Simulation summary

K3LiAu2P2 in C2/m, monoclinic was studied in r2SCAN+rVV10, where its mass per unit volume equals 4.76 g/cm^3, its energy relative to competing phases equals 1 meV/atom and its E_coh per atom equals 2.99 eV atom⁻¹. YCCl in C2/m, monoclinic was studied in DFT-PBE, where its in-plane averaged ωp equals 4.47 eV.